Calculated properties

Calculations on AlRu4Mn3 (Pmmm) with r2SCAN meta-GGA yield an ω_p of 4.05 eV, a root-mean-square Fermi velocity of 3.84 ×10⁵ m/s, a bulk resistivity × electron mean free path of 12.6 ×10⁻¹⁶ Ω m², a lowest plasma frequency ω_p of 3.18 eV, a maximum plasma energy ħω_p of 4.95 eV and a resistivity–mean free path product along the best axis of 9.27 ×10⁻¹⁶ Ω m².
With r2SCAN meta-GGA, we obtain for AuPt4La (F-43m) an ω_p of 4.98 eV, a root-mean-square Fermi velocity of 5.96 ×10⁵ m/s and a bulk resistivity × electron mean free path of 12.3 ×10⁻¹⁶ Ω m².
Calculations on CaScSn6 (P4/mmm) with r2SCAN meta-GGA yield an ω_p of 5.62 eV, a root-mean-square Fermi velocity of 8.63 ×10⁵ m/s, a bulk resistivity × electron mean free path of 14.3 ×10⁻¹⁶ Ω m², a lowest plasma frequency ω_p of 5.44 eV, a maximum plasma energy ħω_p of 5.70 eV and a resistivity–mean free path product along the best axis of 14.0 ×10⁻¹⁶ Ω m².
Calculations on Pd4Y3Si4 (Immm) with r2SCAN meta-GGA yield an ω_p of 3.01 eV, a root-mean-square Fermi velocity of 3.32 ×10⁵ m/s, a bulk resistivity × electron mean free path of 20.5 ×10⁻¹⁶ Ω m², a lowest plasma frequency ω_p of 2.61 eV, a maximum plasma energy ħω_p of 3.49 eV and a resistivity–mean free path product along the best axis of 16.8 ×10⁻¹⁶ Ω m².
With r²SCAN+rVV10, we obtain for Pd2Ba3P2 (Immm) an ω_p of 1.96 eV, a root-mean-square Fermi velocity of 3.60 ×10⁵ m/s, a bulk resistivity × electron mean free path of 49.0 ×10⁻¹⁶ Ω m², a lowest plasma frequency ω_p of 0.70 eV, a maximum plasma energy ħω_p of 3.21 eV and a resistivity–mean free path product along the best axis of 18.9 ×10⁻¹⁶ Ω m².
Calculations on Co3Mg2Si (P6_3/mmc) with r2SCAN meta-GGA yield an ω_p of 2.33 eV, a root-mean-square Fermi velocity of 2.01 ×10⁵ m/s, a bulk resistivity × electron mean free path of 21.4 ×10⁻¹⁶ Ω m², a lowest plasma frequency ω_p of 2.10 eV, a maximum plasma energy ħω_p of 2.44 eV and a resistivity–mean free path product along the best axis of 20.4 ×10⁻¹⁶ Ω m².
Calculations on LaZn2InAl (I-4m2) with r2SCAN meta-GGA yield an ω_p of 4.45 eV, a root-mean-square Fermi velocity of 7.39 ×10⁵ m/s, a bulk resistivity × electron mean free path of 20.0 ×10⁻¹⁶ Ω m², a lowest plasma frequency ω_p of 3.21 eV, a maximum plasma energy ħω_p of 4.95 eV and a resistivity–mean free path product along the best axis of 17.2 ×10⁻¹⁶ Ω m².
Calculations on Al3Ga2O8 (C2/m) with r2SCAN meta-GGA yield an ω_p of 1.24 eV, a root-mean-square Fermi velocity of 1.56 ×10⁵ m/s, a bulk resistivity × electron mean free path of 55.2 ×10⁻¹⁶ Ω m², a lowest plasma frequency ω_p of 0.82 eV, a maximum plasma energy ħω_p of 1.72 eV and a resistivity–mean free path product along the best axis of 31.7 ×10⁻¹⁶ Ω m².
Calculations on La4SnCSb (Cmcm) with r2SCAN meta-GGA yield an ω_p of 1.86 eV, a root-mean-square Fermi velocity of 2.87 ×10⁵ m/s, a bulk resistivity × electron mean free path of 43.5 ×10⁻¹⁶ Ω m², a lowest plasma frequency ω_p of 1.37 eV, a maximum plasma energy ħω_p of 2.21 eV and a resistivity–mean free path product along the best axis of 30.7 ×10⁻¹⁶ Ω m².
With r²SCAN+rVV10, we obtain for Mo3BaTe3 (P6_3/m) an ω_p of 2.42 eV, a root-mean-square Fermi velocity of 3.40 ×10⁵ m/s, a bulk resistivity × electron mean free path of 37.5 ×10⁻¹⁶ Ω m², a lowest plasma frequency ω_p of 0.79 eV, a maximum plasma energy ħω_p of 4.04 eV and a resistivity–mean free path product along the best axis of 15.9 ×10⁻¹⁶ Ω m².
Calculations on Zr3Ti2Bi3 (P63/mcm) with r2SCAN meta-GGA yield an ω_p of 2.15 eV, a root-mean-square Fermi velocity of 2.08 ×10⁵ m/s, a bulk resistivity × electron mean free path of 26.1 ×10⁻¹⁶ Ω m², a lowest plasma frequency ω_p of 1.76 eV, a maximum plasma energy ħω_p of 2.77 eV and a resistivity–mean free path product along the best axis of 17.6 ×10⁻¹⁶ Ω m².
With r2SCAN meta-GGA, we obtain for Ba2MgAu4Sn3 (P-4m2) an ω_p of 4.19 eV, a root-mean-square Fermi velocity of 6.68 ×10⁵ m/s, a bulk resistivity × electron mean free path of 20.1 ×10⁻¹⁶ Ω m², a lowest plasma frequency ω_p of 3.59 eV, a maximum plasma energy ħω_p of 4.46 eV and a resistivity–mean free path product along the best axis of 17.6 ×10⁻¹⁶ Ω m².